CdMg6S7 (R3m) | DFT-r2SCAN | lowest optical phonon at the zone centre (negative if imaginary): 32.23 cm⁻¹ | mean electronic relative permittivity: 3.971 | long-wavelength refractive index (mean over directions): 1.993 | birefringence (extraordinary less ordinary index): -0.008
Zr<sub>3</sub>ON (No. 148) | SevenNet-l3i5 (machine-learned potential) | lowest optical phonon at the zone centre (negative if imaginary): 115.4 cm⁻¹
TaS (R-3m) | DFT-HSE06 | lowest optical phonon at the zone centre (negative if imaginary): 121.3 cm⁻¹
Pt4S3Se5 (P3m1) | rVV10 | lowest optical phonon at the zone centre (negative if imaginary): 24.52 cm⁻¹
Ta2Al3Sn (Fmmm) | DFT-PBEsol | lowest optical phonon at the zone centre (negative if imaginary): 34.10 cm⁻¹
GeBi4Te7 (P-3m1) | GFN1-xTB (tight binding) | lowest optical phonon at the zone centre (negative if imaginary): -155.1 cm⁻¹
ScPtCuIn (No. 216) | BEEF-vdW | lowest optical phonon at the zone centre (negative if imaginary): 81.94 cm⁻¹
CaZrTeO<sub>6</sub> (No. 149) | optPBE-vdW | lowest optical phonon at the zone centre (negative if imaginary): 78.97 cm⁻¹
L12 VPt<sub>3</sub>, +2% strain along [111], no Poisson relaxation | PET-OMat-S (machine-learned potential) | lowest optical phonon at the zone centre (negative if imaginary): 94.03 cm⁻¹
alpha-KrF2 (I4/mmm), at 2 GPa | SevenNet-0+D3(BJ) (machine-learned potential) | lowest optical phonon at the zone centre (negative if imaginary): 63.98 cm⁻¹
LiSr<sub>2</sub>CuO<sub>4</sub> (No. 123), constrained to the LiSr<sub>2</sub>AgO<sub>4</sub> lattice | DFT-r2SCAN (remark: doubtful: two programs disagree under PBEsol) | lowest optical phonon at the zone centre (negative if imaginary): 36.93 cm⁻¹
ordered RbCl<sub>0.25</sub>Br<sub>0.75</sub> (No. 221) | vdW-DF2 | lowest optical phonon at the zone centre (negative if imaginary): 34.39 cm⁻¹